Calculated properties

At the r2SCAN-D4//ωB97X-D3(BJ) level, gaseous CrO(NH2)(OH)Cl2 (remark: spin-contaminated; hybrids probably favor this open-shell state too much) shows a triplet energy relative to the singlet state of -0.1 kJ/mol.
At the r2SCAN+rVV10 level, the band of the antisymmetric C-H stretch of CH3 bonded to Hf (2 modes per cell) at the reacting site after the step O-H* + Hf(MeCp)2Me(OMe) → O-Hf(MeCp)Me(OMe)* + MeCpH on hydroxylated (101) face of α-cristobalite SiO2 with 4.9 OH nm⁻² present as single silanols (1.6 nm² per periodic cell) (remark: such values missed their lab check in r2SCAN+rVV10; the product may have lower forms) shows an intensity-weighted harmonic frequency ΣI_iω_i/ΣI_i of 3072 cm-1, a ν_anh (Morse estimate) of 2942 cm-1 and a vibrational wavenumber in the harmonic approximation with hydrogen exchanged for deuterium of 2269 cm-1.
At the optB88-vdW//rev-vdW-DF2 level, NiCl adsorbed on Si-terminated NiSi2(111) precovered with 6.1 I per nm² (slab cell with a surface area of 1.15 nm²) (remark: the same calculation in rev-vdW-DF2 missed its lab check on clean surfaces; an adsorbed state may be short-lived) shows a formation energy relative to Ni(s), HCl(g) and H2(g) of -0.88 eV and an E_ads − E_ads(clean surface), positive if weaker of 0.48 eV.
At the HSE06 level, the Y-Y pair (Y_Hf–Y_Zr) in ZrHfO4 (Pc) (polar orthorhombic phase, Hf and Zr in alternate (001) planes, charge -1, spin 1/2, about C1 symmetry, nucleus: Zr with 7 O at 1.98 to 2.26 Å, 3.09 Å from the atom with the most spin) (remark: this charge is never the stable one; the isotropic part is numerically unsure by about 3 MHz; the isotropic part lacks core polarization) shows an isotropic component of the ⁹¹Zr hyperfine tensor of 2.76 MHz.
According to binary-encounter-Bethe (BEB) theory on G0W0 levels//ωB97X-D3(BJ), gaseous TeMe(NCO) (name: (isocyanato)(methyl)tellurium) (remark: not checked against measurements) has a total electron ionization cross section at 10 eV of 0.492 Å², a total electron ionization cross section at 12 eV of 1.17 Å², a total electron ionization cross section at 15 eV of 2.52 Å², a total electron ionization cross section at 20 eV of 5.28 Å², a total electron ionization cross section at 30 eV of 9.21 Å² and a total electron ionization cross section at 50 eV of 12.3 Å².
At the r2SCAN on HSE06 geometries level, the Si-Si pair (Si_Al–Si_Al) in alpha-Al2O3 (charge -1, spin 1/2, about C3 symmetry, nucleus: Al with 6 O at 1.84 to 2.01 Å, 4.37 Å from the atom with the most spin, mean of 3 alike) (remark: this charge is never the stable one; the isotropic part lacks core polarization) shows a ²⁷Al Fermi contact coupling A_iso of 8.76 MHz and a ²⁷Al dipolar hyperfine coupling b (A∥ = a_iso + 2b) of 0.67 MHz.
At the optB88-vdW//rev-vdW-DF2 level, the reaction CHC(C)O* → CCO* + CH* on Ir(100) (remark: not checked against measurements) shows an energy of reaction with all species adsorbed separately of -0.90 eV.
At the RPBE level, Cl on Se's site next to interstitial H in 2H-WSe2 (P63/mmc) (2H polytype, at the measured lattice, charge 0, Cs symmetry) shows a d(H–W) at the defect of 1.631 Å and a d(Cl–H) at the defect of 1.908 Å.
According to rev-vdW-DF2, an ordered monolayer of the phosphonic acid C11H23O3P (R-PO(OH)2 → RPO3H* + ½ H2, R = undec-10-enyl) on pristine Al(111) (4.84 molecules per square nanometre, with 1 in the computational cell) (remark: not checked against measurements) has a work function Φ of the uncoated substrate of 4.32 eV.
At the r²SCAN level, an O atom (bonded to 1 In, 1 Ga and 2 Zn; 3.81 Å from the defect) at an O vacancy holding two H (charge +2; as one H on metal and a hydroxyl; the missing O was bonded to 2 Ga and 2 Zn; nearest metals Zn at 1.5 Å, Ga at 1.9 Å, Zn at 2.2 Å, Ga at 2.3 Å and Ga at 3.3 Å) in amorphous In-Ga-Zn oxide (In:Ga:Zn = 1:3:2) (remark: not checked against measurements; a learned potential made the glass; without the cell's charged background, about 0.2 eV higher per unit of positive charge; with the core hole its sign may differ) shows an O 1s binding energy shift without final-state effects, relative to the O average in the defect-free film of 0.15 eV and an initial-state contribution to the O 1s binding energy shift, referenced to the same atom with no defect present of 0.14 eV.
At the RPBE//rev-vdW-DF2 level, an adlayer of CH on the Al-terminated (10-11) surface of Ni2Al3 (slab cell with a surface area of 1.21 nm²) (remark: not checked against measurements; the surface itself rearranges) shows a mean formation energy per adsorbate at 9.9 per nm², against CH4(g) and H2(g) of 1.63 eV and a mean formation energy per adsorbate at 10.8 per nm², against CH4(g) and H2(g) of 1.81 eV.
At the r²SCAN level, a Ga atom (bonded to 5 O; 3.45 Å from the defect) at an O vacancy with one H 4.1 Å away (charge -1; as H on metal; the missing O was bonded to 2 Ga and 1 Zn; the metals nearest to the vacant site are In at 2.0 Å, In at 2.1 Å, In at 2.4 Å, Ga at 2.8 Å and Ga at 3.5 Å) in InGaZnO4 in the amorphous phase (remark: not checked against measurements; a learned potential made the glass; it may ionize in a larger cell; metals trap two of the electrons, and in HSE06 such forms are almost never as stable as charge +1; without the cell's charged background, about 0.2 eV higher per unit of positive charge; with the core hole its sign may differ) shows a Ga 1s binding energy shift without final-state effects, relative to the Ga average in the defect-free film of -0.07 eV and an initial-state contribution to the Ga 1s binding energy shift, referenced to the same atom with no defect present of -0.12 eV.
According to r2SCAN molecular dynamics, the recoil ejection of Cu from the surface of bare Cu2O(111) surface (Cu coordinated to 1 O of the surface, topmost atom 1.23 Å higher, Cu kicked straight out along the normal, lateral cell area 1.24 nm², 0 K) (remark: not checked against measurements; may be off, as the trajectory didn't conserve energy well) has an estimated outward kinetic energy of the ejected Cu atom after a recoil of 4.418 eV of 0.09 eV.
At the HISS level, Bi on Si's site in Si2N2O (Cmc21) (net spin 1 μB at charge 0 and 0 μB at charge -1) (remark: such values missed their lab check) shows a relaxation energy in charge state 0, from the equilibrium geometry of charge state -1 of 1.16 eV, a Huang–Rhys factor for lattice relaxation after the charge-state change -1 → 0, evaluated in charge state 0 of 54, a ħΩ (charge 0, 0/-1 configuration coordinate) of 18 meV, a relaxation energy in charge state -1, from the equilibrium geometry of charge state 0 of 1.24 eV, a Huang–Rhys factor for lattice relaxation after the charge-state change 0 → -1, evaluated in charge state -1 of 44 and a ħΩ (charge -1, 0/-1 configuration coordinate) of 24 meV.
According to RPBE on r2SCAN geometries, Ti substituting for Pt at the (111) coherent twin boundary in Pt (Fm-3m) (remark: not checked against measurements; the reference site may not be converged) has an E_seg at the site nearest the fault plane, negative for binding of -0.003 eV and a minimum segregation energy among sites near the fault, negative if attractive of -0.032 eV.
At the rev-vdW-DF2 level, the band of the wag of NH2 bonded to Hf and Si (the 2nd highest in wavenumber of 3 such; one mode per cell) at the reacting site before the step N-H* + N-HfCl3* → (N)2HfCl2* + HCl (earlier: HfCl4 binds at N-H and loses Cl as HCl) on β-Si3N4(0001) with NH2 and NH coverages of 6.0 and 6.0 nm⁻² (1.5 nm² per periodic cell) (remark: not checked against measurements) shows an IR intensity per cell with the field normal to the surface of 25 km/mol.
At the PBEsol ΔSCF on r2SCAN geometries level, the Ga-F pair (Ga_Zr–F_i) in monoclinic ZrO2 (P21/c) (charge 0, on the O site with 3 Zr at 2.05 to 2.16 Å, atom: F with 2 Zr at 2.15 to 2.19 Å, 7 O at 2.40 to 2.79 Å and 1 Ga at 2.52 Å, part of the defect) (remark: such values missed their lab check, which had only other elements) shows a F 1s core-level shift with respect to F_O in the +1 charge state of -1.21 eV.
According to LDA, perovskite BaZrO3 with 1 Y and 1 Nb both substituting for Zr per 8 formula units (lowest-energy configuration located, stress-free, space-group symmetry P4/m, apc ≤ bpc ≤ cpc, clamped single domain at 0 K) (remark: the same calculation in r2SCAN+rVV10 missed its lab check) has an isotropic average of the static dielectric tensor of 69.1, a total (electronic + ionic) dielectric constant along a of 82.3, a total (electronic + ionic) dielectric constant along b of 82.3 and a c-axis static κ of 42.8.
According to r2SCAN+rVV10, the reaction Br(g) → Br(surface) on initially bare Ru(10-10), after adsorbing 2.2 Br per nm² (0.92 nm² cell) (remark: this method missed its lab check; its electronic state is in doubt; r2SCAN+rVV10's magnetism here may be an artefact) has an average reaction energy from zero to this coverage of -3.89 eV.
According to PBEsol, cleavage through a sheet of Sn on Fe sites in the (100) plane of Fe (Im-3m) (3.22 Sn per nm² or 1 per 4 primitive cells of the plane, neutral cell, cut between atomic planes 1.39 Å apart) (remark: this method missed its lab check) has a change in relaxed work of separation per Sn atom (bulk-to-surface segregation energy, negative if embrittling) of -2.69 eV and a relative change in relaxed W_sep vs. the pure crystal of -22.3 %.
According to r2SCAN with HSE06 band edges, Au on Ti's site in cubic SrTiO3 (Pm-3m) (in the growth that favours it most, with chemical potentials relative to the elements of 0 eV for Au and -8.87 eV for Ti) (remark: not checked against measurements) has an E_f(q = +1, EF = E_VBM) of 0.67 eV, an E_f(q = 0, EF = E_VBM) of 2.66 eV, an E_f(q = -1, EF = E_VBM) of 4.71 eV, an E_f(q = -2, EF = E_VBM) of 7.28 eV, an E_f(q = -3, EF = E_VBM) of 9.76 eV and a defect formation energy at mid-gap of 2.34 eV.
According to r²SCAN, an In atom (with a share of the trapped electrons; neighbours O at 2.05, 2.10 and 2.13 Å; nearest metal In at 2.75 Å; 1.56 Å from the defect) at an O vacancy with one H 2.5 Å away (charge -1; as H on metal; the missing O was bonded to 3 In; the metals nearest to the vacant site are In at 1.6 Å, In at 1.9 Å, In at 2.2 Å, Ga at 3.2 Å and In at 3.5 Å) in amorphous In-Ga oxide (In:Ga = 1:1) (remark: not checked against measurements; a learned potential made the glass; metals trap two of the electrons, and in HSE06 such forms are almost never as stable as charge +1; without the cell's charged background, about 0.2 eV higher per unit of positive charge; with the core hole its sign may differ) has an In 1s binding energy shift without final-state effects, relative to the In average in the defect-free film of -0.03 eV and an initial-state contribution to the In 1s binding energy shift, referenced to the same atom with no defect present of 0.31 eV.
According to RPBE on rescaled r2SCAN geometries, interstitial P in TiAl3 (I4/mmm) (most stable site, P next to 5 Al and 4 Ti, host Al displaced off the lattice sites, P taken from PH3 with release of H2) (remark: not checked against measurements) has an energy of solution ΔE_sol (ZPE not included) of 1.64 eV and a dissolution energy with r2SCAN zero-point correction of 1.47 eV.
At the HSE06 ΔSCF on r2SCAN geometries level, an O atom (neighbours Zn at 1.94 Å (which has 4 O), Zn at 1.95 Å (4 O), Zn at 1.96 Å (4 O), Zn at 1.97 Å (4 O); 2.59 Å from the defect) at an O vacancy holding one H (charge +1; as H on metal; the missing O was bonded to 2 In and 2 Zn; nearest metals Zn at 2.2 Å, Zn at 2.3 Å, In at 2.3 Å, In at 2.6 Å and In at 3.0 Å) in amorphous ternary oxide containing indium and zinc in a mole ratio of 2 to 1 (remark: not checked against measurements; a learned potential made the glass; without the cell's charged background, about 0.2 eV higher per unit of positive charge) shows an O 1s chemical shift in binding energy, referenced to the average of all O sites in the defect-free film of 0.52 eV.